Mn solute at the Σ5(210)[001] STGB in fcc Rh (substituting for Rh 1.8 Å from the boundary plane, one solute atom per 0.81 nm²) was studied in DFT-r2SCAN (remark: this method missed its lab check), where its energy change on moving the solute from a substitutional site in bulk Rh to the segregation site equals -0.08 eV.